Computed values

Calculations on (Y, V)-codoped t-Hf0.5Zr0.5O2 (P42/nmc) with dopants on 9.38% and 9.38% of cation sites, respectively (cell and ions relaxed to zero stress, single Hf13Zr13Y3V3O64 SQS cell) with r2SCAN+rVV10 (remark: not checked against measurements) yield a Hill average of the bulk modulus, K_H of 192 GPa and an isotropic aggregate shear modulus, (G_V + G_R)/2 of 48 GPa. With r2SCAN+rVV10, we obtain for strontium and tungsten co-doped Hf0.5Zr0.5O2, monoclinic P21/c polymorph, 6.25% and 6.25% of cation sites respectively (cell and ions relaxed to zero stress, single Hf14Zr14Sr2W2O64 SQS cell) (remark: not checked against measurements) a Hill average of the bulk modulus, K_H of 150 GPa and an isotropic aggregate shear modulus, (G_V + G_R)/2 of 85 GPa. With PBEsol, we obtain for La,Gd-codoped polar orthorhombic (Pca2_1) Hf0.5Zr0.5O2 with La on 6.25% and Gd on 6.25% of the cation sites and compensating vacancies on 3.12% of the O sites (cell and ions relaxed to zero stress, single Hf14Zr14La2Gd2O62 SQS cell) (remark: not checked against measurements) a Hill average of the bulk modulus, K_H of 197 GPa and an isotropic aggregate shear modulus, (G_V + G_R)/2 of 85 GPa. Calculations on polar orthorhombic (Pca21) Hf0.5Zr0.5O2 with Y on 6.25% of the cation sites and H on 3.12% of the anion sites (stress-free, one quasi-random Hf15Zr15Y2O62H2 cell) with PBEsol (remark: not checked against measurements) yield a Hill average of the bulk modulus, K_H of 208 GPa and an isotropic aggregate shear modulus, (G_V + G_R)/2 of 103 GPa.